First-principles data

With LAK on r²SCAN geometries, we obtain for an O atom (bonded to 4 In at 2.08 to 2.65 Å) in amorphous In-Ga oxide (In:Ga = 3:1) (defect-free, quenched sample 1) (remark: such values missed their lab check; a learned potential made the glass) a ¹⁷O quadrupole coupling C_Q (eQV_zz/h) of 2.67 MHz. Calculations on In at the Si position in beta-silicon nitride in P6_3/m with r²SCAN with HSE06 band edges + a polaron self-interaction correction (remark: such peaks were too low in GaN; this method missed its lab check on levels) yield a peak emission energy E_em for electron capture at charge 0 (if radiative) of 3.95 eV. With HISS, we obtain for interstitial Cl in amorphous InGaZnO4 of low density (4.75 g/cm³) (mean over sites, Fermi level at the conduction band minimum, against ½Cl2) (remark: a learned potential made the glass; not checked against measurements) a formation energy in charge state -1 of -2.28 eV. With B2GP-PLYP-D3(BJ)//ωB97X-D3(BJ), we obtain for gaseous GaMe2(NHMe) (name: dimethyl(methylamido)gallium) a vertical ionization energy of 8.45 eV. With LAK on r²SCAN geometries, we obtain for an O atom (neighbours Ga at 1.82 Å (which has 3 O), Ga at 1.88 Å (4 O), Ga at 2.09 Å (6 O); 3.05 Å from the defect) at interstitial H (charge 0; as a hydroxyl; nearest metals Ga at 2.1 Å, Ga at 2.4 Å, Ga at 2.6 Å, Ga at 2.9 Å and Ga at 3.4 Å) in Ga2O3 (amorphous) (remark: not checked against measurements; a learned potential made the glass; this form is never the stable one in HSE06) an isotropic component of the ¹⁷O hyperfine tensor of -72.0 MHz, an oxygen-17 principal hyperfine parameter A of smallest magnitude of -57.0 MHz, a ¹⁷O hyperfine coupling A_yy (intermediate-magnitude principal value) of -57.0 MHz and a ¹⁷O hyperfine principal value (largest in magnitude) of -102 MHz. With PBE0-D3(BJ)//ωB97X-D3(BJ), we obtain for the gas-phase addition pathway from MoO2F2 + CH3OH to Mo(OHCH2O)(OH)F2 (remark: not checked against measurements) a H(products) − H(reactants) at 298 K of 45.0 kJ/mol. With rev-vdW-DF2 on r²SCAN+rVV10 geometries, we obtain for the reaction P-O + H2O → P-OH + H-O of one molecule with one P-O bond in B- and P-doped silica glass with B:P:Si = 3:2:14 (simulated as Si28B6P4O75) (average of 3 typical bonds) (remark: barely checked against measurements; the glass is a bond-switching model; probably about 0.2 eV too low, to judge by coupled cluster on molecules; the H passes by way of another atom; at some sites a higher saddle may lie on the way) a transition-state energy relative to the gas-phase molecule and pristine glass of 1.20 eV. Calculations on the Σ3 (112)[1-10] symmetric tilt grain boundary in rock-salt MgO with hybrid DFT (HSE06) (remark: not checked against measurements) yield an ideal work of separation of 3.07 J/m². Calculations on the second intermediate in the aqueous cleavage of the Si-O bond of Si(OH)2F-OSi(OH)3 (a cluster model of SiO2) by NH2OH (by its O) (3 further explicit waters, etchant at 1 mol/L, associative path; at this point: adduct) with ωB97M-V/SMD//B3LYP-D4 yield a WBI of the Si–O bond to the leaving group of 0.39, an IAO partial charge of the central Si of 1.92 e and a leaving O atom charge (IAO) of -0.87 e. With harmonic transition-state theory on optB88-vdW//rev-vdW-DF2, we obtain for the surface reaction CHCHCHC_ads → CCHCHC_ads + H_ads on single-crystal Ir(211) (remark: the same calculation in rev-vdW-DF2 missed its lab check on barriers; the barrier may be far too high, as the path may not begin at the reactant's lowest pose) a log10 of the rate constant of the forward reaction in s⁻¹ at 200 °C of 6.9, a log10 of the rate constant of the forward reaction in s⁻¹ at 300 °C of 8.0, a log10 of the rate constant of the forward reaction in s⁻¹ at 400 °C of 8.8 and a 300 °C reverse rate constant per site at unit coverages, log10(k/s⁻¹) of 7.0. With HSE06 on r²SCAN geometries, we obtain for an O atom (bonded to 2 In, 1 Ga and 1 Zn at 1.92 to 2.27 Å) in amorphous indium gallium zinc oxide with an atomic ratio of In:Ga:Zn = 2:2:1 (pristine, quenched model 7) (remark: such values missed their lab check; a learned potential made the glass) a ¹⁷O quadrupole coupling C_Q (eQV_zz/h) of 2.11 MHz. With DLPNO-CCSD(T)/CBS//B3LYP-D4 plus ωB97M-V/SMD solvation, we obtain for the aqueous reaction with reactants H2O and Si(OH)3(GeH3) and products Si(OH)4 and GeH4 (1 mol dm⁻³ in pure water, undissociated forms, no explicit solvent) (remark: checked against only a few measurements) a ΔG_rxn at 25 °C of -108.7 kJ/mol. With RPBE on rescaled r²SCAN geometries, we obtain for the Mg_Al-O_i pair in aluminum in Fm-3m (108-site cell, d_pair = 4.39 Å, 1 host neighbor in common, CN(O–Al) = 4) (remark: not checked against measurements; takes r2SCAN's k-mesh correction, which is too large for this functional; may not be converged with the k-mesh) an E_b (positive if bound) of 0.038 eV. Calculations on the surface reaction CH2CCH_ads → CHCCH_ads + H_ads on single-crystal Mo(111) with harmonic transition-state theory on r²SCAN+rVV10//rev-vdW-DF2 (remark: the same calculation in rev-vdW-DF2 missed its lab check on barriers) yield a log10 of the rate constant of the forward reaction in s⁻¹ at 200 °C of 7.2, a log10 of the rate constant of the forward reaction in s⁻¹ at 300 °C of 8.3, a log10 of the rate constant of the forward reaction in s⁻¹ at 400 °C of 9.0 and a 300 °C reverse rate constant per site at unit coverages, log10(k/s⁻¹) of 6.1. With DFT-LDA, we obtain for w-AlN:B with B at 8.33% of cation sites ((0001) thin film under 0% biaxial strain, one quasirandom Al44B4N48 supercell) (remark: not checked against measurements) a longitudinal acoustic velocity along c (open circuit) of 11.09 km s⁻¹. With unimolecular rate theory on ωB97M(2)//PBE0-D3(BJ), we obtain for gaseous SiF3I (10 Pa mixed with 100 Pa of N2) (remark: the same calculation in ωB97M-V missed its lab check on main-group rates) a decadic logarithm of the maximum total rate coefficient for single-step unimolecular decomposition in s⁻¹ at 100 °C of -30.1, a decadic logarithm of the maximum total rate coefficient for single-step unimolecular decomposition in s⁻¹ at 200 °C of -20.7, a decadic logarithm of the maximum total rate coefficient for single-step unimolecular decomposition in s⁻¹ at 300 °C of -14.7 and a decadic logarithm of the maximum total rate coefficient for single-step unimolecular decomposition in s⁻¹ at 400 °C of -10.6. With transition-state theory on ωB97M-V//PBE0-D3(BJ), we obtain for the gas-phase reaction Mo(iPrCp)2H2 + NH3 → Mo(iPrCp)H2(NH2) + iPrCpH (remark: not checked against measurements; the saddle lies below the separated products; the functionals disagree widely; the barrier from the reactants' complex may be much higher) a log10 of the rate per molecule in s⁻¹ at a co-reactant partial pressure of 100 Pa and 200 °C of -22.5, a log10 of the rate per molecule in s⁻¹ at a co-reactant partial pressure of 100 Pa and 300 °C of -18.2 and a log10 of the rate per molecule in s⁻¹ at a co-reactant partial pressure of 100 Pa and 400 °C of -15.2. Calculations on the reaction Pd(NH3)2* + 2 Cl* → Pd vacancy + PdCl2(NH3)2(g) at a top Pd atom (originally bonded to 4 Cl) on α-PdCl2(110) (1.55 nm² cell) with r²SCAN+rVV10 (remark: not checked against measurements) yield an energy cost of releasing the etch product from the surface into the gas phase of 3.25 eV. Calculations on the gas-phase dissociative electron attachment e⁻ + Te(tBu)F → TeF + tBu⁻ with CCSD(T)//ωB97X-D3(BJ) (remark: not checked against measurements) yield a reaction threshold energy from thermochemistry at 0 K of 2.18 eV. Calculations on a Si vacancy near the interface of pseudomorphic Si0.75Ge0.25 on Si(001) (2.0 Å into the Si from interface 1, at a site bonded to 4 Si) with HISS (remark: one site in one model; a nearby site is lower; a lower state of another sort isn't counted; the same calculation in HSE06 missed its lab check) yield a U_eff (q = +1) of 0.33 eV, a U_eff (q = 0) of 0.42 eV and a U_eff (q = -1) of 0.33 eV. Calculations on H_i near the a-Al2O3/a-SiO2 interface (depth of 5.1 Å in amorphous SiO2 from interface 1, 1 O neighbor(s) in charge state +1, 1 Si neighbor(s) in charge state -1) with hybrid DFT (HSE06) (remark: one site in one model; this method missed its lab check) yield a Fermi-contact term A_iso for H-1, atom of highest spin density, q = 0 of 1453.6 MHz. With PBE0-D3(BJ) on r²SCAN+rVV10 geometries, we obtain for the reaction Si-O + HBr → Si-Br + H-O of one molecule with one Si-O bond in PSG with a cation fraction P/(P + Si) of 1/9 (model Si32P4O74) (at one Si–O–Si linkage of 137°, 1.63 Å breaking bond selected for a low-energy final state, target Si bonded to 4 O, leaving O to 2 Si) (remark: barely checked against measurements; the glass is a bond-switching model; probably about 0.2 eV too low, to judge by coupled cluster on molecules) a transition-state energy relative to the gas-phase molecule and pristine glass of 2.21 eV and a reaction barrier measured from the molecule's most stable state beside the bond of 2.68 eV. With HSE06 ΔSCF on r²SCAN+rVV10 geometries, we obtain for a C atom (in CH3; bonded to 3 H, and to Al of the surface; one of 2 alike) of reacted InMe3 (split into CH3In (on N) and 2 × CH3 (on Al)) on bare AlN(10-10) (coverage 1.08 per nm²) (remark: not checked against measurements; other products may be lower) a C 1s XPS chemical shift vs. gas-phase In(CH3)3 (C bonded to 3 H and In) of -1.20 eV. Calculations on slip by 1/2[1-10] on (111) in BN in F-43m (in the glide set) with PBEsol on r²SCAN geometries (remark: not checked against measurements) yield a γ_usf with in-plane atomic positions held fixed and relaxation along the plane normal of 11770 mJ/m².